r²SCAN run on Sn3Ge2SiN8 (Pm), neutral Sn vacancy (site 1 of 3), 28-atom cell finished: computed maximum gap around the Fermi energy = 0.628 eV, computed gap between the highest occupied and lowest unoccupied levels = 0.628 eV
r²SCAN run on trigonal HfZrTiN3 (P3m1) finished: formation energy = -1.96 eV/atom
GGA-PBE run on BaCaZr2O6 (Imm2), (100) surface, 8.9 Å film finished: average nearest-neighbor distance = 2.118 Å, slab thickness between the outermost nuclei = 7.710 Å, minimum distance between any two atoms = 1.918 Å
GGA-PBEsol run on BiSbSe2Te, sheet finished: electron affinity = 4.75 eV
HSE06@PBE run on orthorhombic Li2TaNbO6 (Amm2), neutral vacancy on the oxygen sublattice (next to 2 Li and 1 Ta), 30-atom host supercell finished: computed maximum gap around the Fermi energy = 3.144 eV, computed gap between the highest occupied and lowest unoccupied levels = 2.219 eV
HSE run on AgP2BiS6, lead at the phosphorus position (site 1 of 2) in a sheet, 1 of 6 replaced finished: electron affinity = 6.30 eV
GGA-PBEsol run on monoclinic nickel diarsenide (C2/c) finished: formation energy = -0.16 eV/atom
GGA-PBE run on cubic Al4As3P (P-43m) finished: V/N = 22.8 Å3/atom
GGA-PBEsol run on hexagonal Si3As3N (P63/m) finished: minimum optical phonon frequency ω_min at the Γ point (imaginary modes negative) = 48.44 cm^-1
GGA-PBEsol run on rhombohedral AuAgI2 (R3m), (11-20)-oriented surface, film thickness 9.1 Å (remark: doubtful: the cells may differ in a second way, such as a distortion that only some of them made, so their differences needn't come from the stated change) finished: average nearest-neighbor distance = 2.636 Å, slab thickness between the outermost nuclei = 8.424 Å, minimum distance between any two atoms = 2.580 Å
GGA-PBE run on monoclinic TaTiAl8 (P2/m), (110)-oriented surface, film thickness 10.2 Å finished: electronic DOS in a window of about ±0.2 eV centered on the Fermi energy = 0.671 states/eV per atom
HSE06@PBE run on tetragonal silica (I41/amd), (100)-oriented surface, film thickness 5.3 Å finished: electron affinity = 2.16 eV [experiment: SiO2 (phase not stated): electron affinity 0.9 eV]
GGA-PBE run on orthorhombic aluminum niobate (Cmmm), (010)-oriented surface, film thickness 6.5 Å finished: electron affinity = 4.27 eV
r²SCAN run on monoclinic Bi4Se3SI4 (Pm) (remark: doubtful: the cell and its end members may not have kept one structure) finished: energy of mixing ΔE_mix (reference states: BiSI and BiSeI, both in space group Pnma) = 1.474 meV atom⁻¹
r²SCAN run on trigonal Hg2SeTe (P3m1), (11-20)-oriented surface, film thickness 8.8 Å (remark: doubtful: it includes the strain energy of another functional's geometry) finished: γ_surf = 0.09 J m⁻²
SevenNet-0+D3(BJ) (machine-learned potential) run on Hf2Ti2N4BrCl3 (Pm) finished: compression modulus = 38 GPa
MACE-MPA-0+D3(BJ) (machine-learned potential) run on Ta2MoWO11 (R3m) finished: highest Γ-point phonon frequency of the simulation cell = 998.4 cm^-1, energy of mixing ΔE_mix (reference states: Ta2Mo2O11 and Ta2W2O11, both in space group R-3m) = -0.319 meV atom⁻¹
GGA-PBE run on orthorhombic calcium plumbate (Pbam), (010)-oriented surface, film thickness 4.9 Å finished: computed smallest direct gap = 1.897 eV
GGA-PBE run on orthorhombic CdMnTe2 (Cmmm), iodine at the tellurium position (next to 4 Cd and 2 Mn), 1 of 16 replaced finished: lattice parameter along the a axis = 8.476 Å, cell length b = 12.01 Å, unit cell dimension c = 4.232 Å, mean distance between the dopant and its 6 nearest neighbours = 3.140 Å, change in average atomic volume = 1.103 %
LDA run on MgZnO2 (R-3m), neutral F interstitial, 28-atom cell finished: maximum change in position of a host atom = 1.509 Å
PET-MAD-S 1.6 (machine-learned potential) run on hexagonal MoRu (P-6m2) finished: formation energy = 0.08 eV/atom
SCAN run on cubic lanthanum hexaboride (Pm-3m), neutral vacancy on the lanthanum sublattice, 28-atom host supercell (remark: doubtful) finished: electronic DOS in a window of about ±0.4 eV centered on the Fermi energy = 0.054 states/eV per atom
GGA-PBE run on cubic cesium aluminate (Fd-3m), neutral vacancy on the aluminum sublattice, 32-atom supercell, elemental reference states finished: formation energy E_f = 12.39 eV
HSE06@PBE run on corundum-type gallium oxide, neutral vacancy on the oxygen sublattice, 40-atom host supercell finished: computed maximum gap around the Fermi energy = 3.384 eV, computed gap between the highest occupied and lowest unoccupied levels = 3.384 eV [experiment: undoped Ga2O3 (α, corundum, R-3c): band gap 5.1 eV]